DFT results

Mg4HfTiSe8 [No. 17] by DFT-r2SCAN (remark: doubtful) → conduction-band effective mass 1.21 m_e
Al5BP6 [No. 8] by DFT (LDA) → conduction-band effective mass 0.33 m_e